r²SCAN run on Sc3Ru3BP2 (P-62m), Cu substituting for Ru, 11.1% Cu finished: lattice parameter a = 6.537 Å, c-axis length = 3.436 Å, average of the 12 shortest interatomic distances from the doping site = 2.699 Å, volume change per atom = 0.153 %
HSE run on ClHfS₂Tl (P2₁/m, monoclinic) finished: lattice parameter a = 8.501 Å, b = 3.709 Å, c-axis length = 8.923 Å, mass per unit volume = 5.889 g/cm^3, average distance from each atom to its closest neighbor = 2.628 Å, cell angle beta (conventional cell) = 104.7 °
r²SCAN run on ordered Ta₀.₅Nb₀.₅N (P-62m, hexagonal) finished: lattice parameter a = 5.100 Å, c-axis length = 5.762 Å
HSE run on Cd8Se3Te5 (Cm), Mn substituting for Cd (site 5 of 5), 1 in 16 finished: lattice parameter a = 9.044 Å, b = 18.08 Å, c-axis length = 7.823 Å, average of the 4 shortest interatomic distances from the doping site = 2.715 Å, volume change per atom = -0.560 %
r²SCAN run on chalcopyrite MgP₂Si, Mo atom occupying a Mg lattice site, 6.25% Mo doping finished: lattice parameter a = 5.675 Å, c-axis length = 10.33 Å, average of the 4 shortest interatomic distances from the doping site = 2.373 Å, volume change per atom = -0.316 %
HSE run on CsAgPbF6 (P312) finished: lattice parameter a = 6.242 Å, c-axis length = 6.187 Å
r2SCAN+D3(BJ) run on Se₁₀Sn₄Ta (P-3m1, trigonal), Sb atom occupying a Sn lattice site (site 2 of 2), site fraction 1/12 finished: lattice parameter a = 3.763 Å, c-axis length = 31.24 Å, average of the 6 shortest interatomic distances from the doping site = 2.746 Å, volume change per atom = 0.350 %
r²SCAN run on P₃Pd (Im-3, cubic), As atom occupying a P lattice site, site fraction 1/24 finished: lattice parameter a = 8.203 Å, average of the 4 shortest interatomic distances from the doping site = 2.418 Å, volume change per atom = 0.860 %
GGA-PBEsol run on Co3CuS8 (R-3), Ir substituting for Co, 1 in 6 finished: lattice parameter a = 7.790 Å, c-axis length = 9.535 Å, average of the 6 shortest interatomic distances from the doping site = 2.346 Å, volume change per atom = 2.533 %
GGA-PBEsol run on chalcopyrite CdSnP2 (I-42d), Lu substituting for Sn, 1 in 8 finished: lattice parameter a = 5.862 Å, c-axis length = 11.74 Å, average of the 4 shortest interatomic distances from the doping site = 2.614 Å, volume change per atom = 0.653 %
r²SCAN run on NbPt₉Zn₂ (P4/mmm, tetragonal), Al atom occupying a Zn lattice site, site fraction 1/4 finished: lattice parameter a = 3.930 Å, c-axis length = 11.69 Å, average of the 12 shortest interatomic distances from the doping site = 2.768 Å, volume change per atom = 0.012 %
r²SCAN run on K2NaSbCl6 (R3), Cs substituting for K (site 2 of 2), 1 in 8 finished: lattice parameter a = 7.507 Å, c-axis length = 18.26 Å, average of the 6 shortest interatomic distances from the doping site = 3.556 Å, volume change per atom = 0.762 %